Simulation summary

A surface O atom (bonded to Si, and to Mo of the adsorbate; 0.4 Å below the adsorbate-free surface's top heavy atom) beside the adsorbed product of the step O-Mo(NtBu)2(NMe2)* + O → O-Mo(NtBu)2(NMeCH2)* + OH (earlier: Mo(NtBu)2(NMe2)2 binds at O-H and loses NMe2 as HNMe2) on low-cristobalite SiO2 (101) facet terminated by single silanols at 4.9/nm² (coverage 0.61 per nm²) was studied in HSE06 ΔSCF on r2SCAN+rVV10 geometries (remark: its lab check passed, but had no case like this; the product may have lower forms), where its O 1s BE (vs. E_vac of the adsorbate-free surface, one-point calibration to experiment) equals 536.29 eV and its binding energy offset of the oxygen 1s photoemission peak from the substrate's own peak equals -1.66 eV.

A surface O atom (bonded to 2 Hf, and to C of the adsorbate; level with the adsorbate-free surface's top heavy atom) beside intact adsorbed hexafluoroacetylacetone (enol) on pristine (-111) facet of m-HfO2 (coverage 0.76 per nm²) was studied in r2SCAN ΔSCF on r2SCAN+rVV10 geometries (remark: its lab check passed, but had no case like this; at best metastable, as a reacted form is lower), where its O 1s BE (vs. E_vac of the adsorbate-free surface, one-point calibration to experiment) equals 537.13 eV, its binding energy offset of the oxygen 1s photoemission peak from the substrate's own peak equals 1.64 eV, its O 1s CLS in the initial-state approximation, relative to the substrate peak equals 0.80 eV and its O 1s final-state shift vs. the substrate line equals 0.84 eV.

A surface O atom (bonded to Al, and to Si of the adsorbate; accepting an H bond from O; level with the adsorbate-free surface's top heavy atom) beside the adsorbed product of the step O-H* + SiMe3(NMe2) → O-SiMe3* + HNMe2 on (1-102) face of alpha-phase Al2O3, hydroxylated to 4.1 terminally bound and 4.1 bridge-bonded OH per nm² (coverage 0.82 per nm²) was studied in PBEsol ΔSCF on r2SCAN+rVV10 geometries (remark: its lab check passed, but had no case like this; the product may have lower forms), where its O 1s BE (vs. E_vac of the adsorbate-free surface, one-point calibration to experiment) equals 535.34 eV and its binding energy offset of the oxygen 1s photoemission peak from the substrate's own peak equals -0.53 eV.

A surface O atom (bonded to Ga and In, and to Al of the adsorbate; 0.4 Å below the adsorbate-free surface's top heavy atom) beside the adsorbed product of the step O-AlMe(OiPr)* + H2O → O-Al(OH)(OiPr)* + CH4 (earlier: AlMe2(OiPr) monomer binds at O-H and loses Me as CH4) on am-InGaZnO4 with a surface OH concentration of 6.9 per nm² (coverage 0.86 per nm²) was studied in HSE06 ΔSCF on r2SCAN+rVV10 geometries (remark: its lab check passed, but had no case like this; one small patch, and a learned potential made the glass; the surface is metastable, as it has a lower form; the product may have lower forms), where its O 1s BE (vs. E_vac of the adsorbate-free surface, one-point calibration to experiment) equals 535.14 eV and its binding energy offset of the oxygen 1s photoemission peak from the substrate's own peak equals 0.60 eV.